hexagonal Cu1 Eu1 Sb1 (P6₃/mmc), neutral point defect Cu_Sb, supercell size: 24 atoms, reference: pure elements; GGA-PBEsol; defect formation enthalpy ΔHf: 2.52 eV
monoclinic Bi1 Cd1 Cl1 S2(110) (C2/m), 11.3 Å thin film; GGA-PBEsol; ionization energy: 6.00 eV
monoclinic Br1 Co1 Se1 (C2/m), sheet, 3L; HISS; ionization energy: 6.68 eV
tetragonal Pt1 S1 (P4₂/m), point defect Mg_Pt (site 3 of 3), 1 in every 16 substituted; DSH; computed widest band gap in the vicinity of the Fermi level: 1.332 eV; computed E_gap (HOMO-LUMO): 1.332 eV [observed: Pt1 S1 (tetragonal, B17, P42/mmc): band gap = 0.64 eV (polycrystal, thermal gap, p-type)]
monoclinic Ga2 S1 Se2(010) (Cm), 9.4 Å thin film; HSE12s; computed bandgap: 2.88 eV
Y3RhPd2Sn3 (P31m), Bi substituting for Sn, 1 in 9; r²SCAN+SOC; DOS near EF (about ±0.4 eV): 0.440 states/eV per atom
Zr2TiIn (P4/mmm), neutral Ti vacancy, 32-atom cell; GGA-PBEsol; DOS near EF (about ±0.4 eV): 1.103 states/eV per atom
RuAl5 (I4/mcm); SevenNet-l3i5 (machine-learned potential); elastic tensor component C44: 31.80 GPa; νH: 0.374
cubic Cs1 H6 K1 Si1(110) (F4̄3m), 5.7 Å thin film; r2SCAN meta-GGA; computed bandgap: 2.82 eV
W2IrRh (I4/mmm), neutral W-on-Rh antisite, 32-atom cell; r2SCAN meta-GGA; DOS near EF (about ±0.4 eV): 0.525 states/eV per atom
hexagonal Bi2 Ga1 La1 (P6/mmm), point defect Sb_Bi (next to 4 Bi and 4 La), 1 in every 24 substituted; PET-MAD-S 1.6 (machine-learned potential); substitution energy E_sub: -0.14 eV
monoclinic C2 Hf4 N3 Nb1 (Cm), point defect Si_C (site 1 of 2), 1 in every 6 substituted; GGA-PBEsol (remark: doubtful: two programs disagree under PBEsol); substitution energy E_sub: 3.90 eV
orthorhombic Al6 Co1 Ni4 Rh1 (Pmm2), neutral point defect V_Ni (site 4 of 4), calculated in a cell of 24 atoms; GGA-PBEsol; DOS near EF (about ±0.4 eV): 0.463 states/eV per atom; spin polarisation near the Fermi level: 0.42 %; largest on-site spin moment: 0.328 Bohr magnetons
LaRh2GaGe (I4mm), In substituting for Ga, 1 in 5; r²SCAN+SOC (remark: doubtful: it includes the strain energy of another functional's geometry); substitution energy E_sub: 0.88 eV
tetragonal In6 La1 Y1 (P4/mmm), point defect Al_In (next to 8 In, 2 La and 2 Y), 1 in every 24 substituted; PET-MAD-S 1.6 (machine-learned potential); substitution energy E_sub: 0.36 eV
rhombohedral Ca4 In3(112̄0) (R3̄), 14.5 Å thin film; GGA-PBEsol; vacuum work function: 2.98 eV